{"formula": "doped Al2Ga2As3P layer (d = 1.4 µm, N = 1·10¹⁵ cm⁻³)", "xc": "diode avalanche simulation with ionisation coefficients from HSE06-matched PBE bands and PBE phonons", "reverse bias at breakdown [V]": 61.2}
{"formula": "Hg2O4Si", "sg": "Fddd", "xc": "r2SCAN+rVV10", "mass per unit volume [g/cm3]": 8.49, "formation energy with respect to competing phases [meV atom⁻¹]": 11, "cohesive energy [eV per atom]": 4.08}
{"formula": "Nb3S4Se2(0001) surface", "sg": "P-6m2", "xc": "DFT (PBE)", "surface formation energy [J m-2]": 0.0}
{"formula": "BeF3In", "sg": "Pnma", "xc": "r2SCAN+rVV10", "volume [Å³/atom]": 15}